Simulation summary

Ni4AuS8 (F-43m) by r²SCAN => mean net atomic charge of Ni from Bader analysis 0.74 e, mean net atomic charge of Au from Bader analysis 0.26 e, mean net atomic charge of S from Bader analysis -0.40 e